Simulation summary

compound, space group, case, functional, remark, Ni nearest-neighbour distance at the dislocation core (q = 0) [Å], Löwdin charge on Ni at the dislocation core in charge state 0 [e], "m_Hirshfeld(Ni) at the dislocation core, q = 0 [μ_B]", lowest-energy site to core center distance (q = 0) [Å], "excess Voronoi volume, in the undecorated dislocation core, of the lowest-energy site for defect charge 0 [%]"
SiC, F-43m, "Ni on Si's site at the Si core of the Lomer edge dislocation, Burgers vector 1/2⟨110⟩, line along ⟨110⟩, glide plane (001), core structure: 5/7 ring, one defect per 12.3 Å of line", r²SCAN, the crystal between the cell's cores is strongly sheared, 1.86, 0.92, 0.97, 2.5, 13.5